formula  case  method  remark  O K-edge NEXAFS onset shift referenced to the same atom without the defect [eV]  centre-of-gravity shift of the O K-edge absorption spectrum with respect to the same atom in the defect-free cell [eV]
amorphous InGaZnO4 of low density (5.24 g/cm³)  O atom (of a hydroxyl; neighbours In at 2.14 Å (which has 6 O), In at 2.17 Å (5 O); H at 0.967 Å; 0.97 Å from the defect) at interstitial H (charge +1; as a hydroxyl; nearest metals In at 2.6 Å, In at 2.7 Å, Ga at 3.0 Å, Ga at 3.1 Å and Zn at 3.1 Å)  LAK with a full core hole on r²SCAN geometries  such values missed their lab check; a learned potential made the glass  1.68  0.66